melt-quenched amorphous InGaZnO4 (quench rate 270 K/ps), H atom (of a hydroxyl; nearest O at 0.974 and 2.02 Å; its O has Ga at 2.02 Å (which has 5 O), Zn at 2.07 Å (5 O), In at 2.23 Å (5 O)) at interstitial H (charge +1; as a hydroxyl; nearest metals Zn at 2.6 Å, Ga at 2.7 Å, In at 2.7 Å, Zn at 2.7 Å and Zn at 2.8 Å) by DFT-r2SCAN (remark: such values missed their lab check, which had only other elements; a learned potential made the glass) → ²H quadrupolar coupling constant (C_Q) 0.271 MHz, EFG asymmetry parameter η 0.00